Calculated properties

HSE06 on r2SCAN geometries predicts that Ga on Si's site at the Si core of the Lomer edge dislocation in SiC (F-43m) (Burgers vector 1/2⟨110⟩, line along ⟨110⟩, glide plane (001), core structure: 5/7 ring, one defect per 12.3 Å of line) (remark: not checked against measurements; the crystal between the cell's cores is strongly sheared) has a stable q (core site, EF − EV = Eg/2) of -1 e, a thermodynamically stable defect charge state in bulk, midgap Fermi level of -1 e, a charge transition level ε(0/-1) at the dislocation core, relative to the bulk VBM of 0.47 eV and a charge transition level ε(0/-1) in the bulk, relative to the VBM of 0.25 eV.